Simulation summary

crystal, space group, system, theory, remark, E_surf [J/m²]
(110)-oriented Mg8La surface, #139, 6.8-Å-thick slab, SevenNet-0 (machine-learned potential), -, 0.58
(001)-oriented PdAu2Cu2Zn2 surface, #12, 12.5-Å-thick slab, GGA-PBEsol, -, 1.54
(010)-oriented ordered In0.4Al0.6P0.6As0.4 surface, #8, 4.0-Å-thick slab, SOGGA, doubtful: it includes the strain energy of another functional's geometry, 0.65
(110)-oriented RbSnCl2I surface, #11, 9.2-Å-thick slab, PBEsol+D3(BJ), doubtful: it includes the strain energy of another functional's geometry, 0.21
(001)-oriented AgCuSb surface, #129, 12.6-Å-thick slab, WC, doubtful: it includes the strain energy of another functional's geometry, 0.57
(10-11)-oriented GeSb2Te4 surface, #166, 11.0-Å-thick slab, r²SCAN, doubtful: it includes the strain energy of another functional's geometry, 0.21
(110)-oriented Sc2ZnGa surface, #225, 7.0-Å-thick slab, HISS, doubtful: it includes the strain energy of another functional's geometry, 1.42
(10-10)-oriented Ca6PdBi2 surface, #189, 21.7-Å-thick slab, HSE, doubtful: it includes the strain energy of another functional's geometry, 0.50
V5W4Cr, P4/mmm, "(101) surface, 11.8 Å film", PET-OMat-S (machine-learned potential), -, 3.18
(11-20)-oriented Ru2RhCo3 surface, #156, 6.6-Å-thick slab, MACE-MPA-0 (machine-learned potential), -, 2.57
(100)-oriented Y2Rh2Au surface, #127, 3.6-Å-thick slab, WC, doubtful: it includes the strain energy of another functional's geometry, 1.47
(001)-oriented ordered Zr0.5Ti0.5N surface, #141, 4.4-Å-thick slab, SCAN+rVV10, doubtful: it includes the strain energy of another functional's geometry, 1.75